| Compound | Space group | Case | Method | Result |
|---|---|---|---|---|
| rhombohedral Ti2RhN | R-3m, no. 166 | - | HISS | density of states within about 0.2 eV of the Fermi level 0.481 states/eV per atom; mean Fermi velocity 4.547 10⁵ m/s |
| PtPdNi2Si2 | P4mm | +1.6% uniaxial strain along [001], other dimensions held | OFR2 | density of states within about 0.2 eV of the Fermi level 0.170 states/eV per atom; energy relative to the unstrained cell 3.494 meV/atom; uniaxial stress, positive in tension 5.739 GPa |
| BiInSb2S6 | Imm2 | - | MS-B86bl | density of states within about 0.2 eV of the Fermi level 0.371 states/eV per atom |
| orthorhombic Hf2VTiN4 | Pmm2, no. 25 | cell parameters taken from Hf2ZrTiN4 | DFT (r2SCAN) | density of states within about 0.2 eV of the Fermi level 0.305 states/eV per atom; spin polarisation near the Fermi level -21.53 %; largest spin moment on one atom 1.939 μB |
| tetragonal W2RhCo | I4/mmm, no. 139 | - | hybrid DFT (HSE06) | density of states within about 0.2 eV of the Fermi level 0.345 states/eV per atom; mean Fermi velocity 8.604 10⁵ m/s |
| tetragonal TaAu5 | P4/mmm, no. 123 | - | rMS-RPBEl | density of states within about 0.2 eV of the Fermi level 0.441 states/eV per atom |
| trigonal Sn2Ge3C | P3m1, no. 156 | +2.4% equibiaxial strain in (10-10), other strain components zero | MS0 | density of states within about 0.2 eV of the Fermi level 0.108 states/eV per atom |
| CaMg6La | P-6m2 | - | DFT (r2SCAN) | density of states within about 0.2 eV of the Fermi level 0.799 states/eV per atom |